DFT results

## Hf₄N₃Zn (P6₃/mmc, #194), isolated B impurity
DFT-r2SCAN results
ΔH_sol(B on N site): -1.47 eV
ΔH_sol(B on N site) at saturation: -0.01 eV
volume change per B atom substituting for N: 4.6 Å^3

## InHf3N2 (P63/mmc), dilute B solute
DFT-r2SCAN results
ΔH_sol(B on N site): -1.46 eV
ΔH_sol(B on N site) at saturation: -0.01 eV
volume change per B atom substituting for N: 6.1 Å^3

## rock-salt manganese mononitride (Fm3̄m, #225), isolated B impurity
DFT-r2SCAN results
ΔH_sol(B on N site): 1.44 eV
ΔH_sol(B on N site) at saturation: 3.60 eV
volume change per B atom substituting for N: -0.3 Å^3

## η-Ta2N3 (Pnma), dilute B solute
DFT-r2SCAN results
ΔH_sol(B on N site): 1.95 eV
ΔH_sol(B on N site) at saturation: 3.69 eV
volume change per B atom substituting for N: 6.2 Å^3

## Ti5Sn2N3 (R-3m), dilute B solute
DFT-r2SCAN results
ΔH_sol(B on N site): -1.30 eV
ΔH_sol(B on N site) at saturation: 0.02 eV
volume change per B atom substituting for N: 3.6 Å^3

## Hf₄N₈Zr₃ (C2/m, #12), isolated B impurity
DFT-r2SCAN results
ΔH_sol(B on N site): 1.28 eV
ΔH_sol(B on N site) at saturation: 2.84 eV
volume change per B atom substituting for N: 5.6 Å^3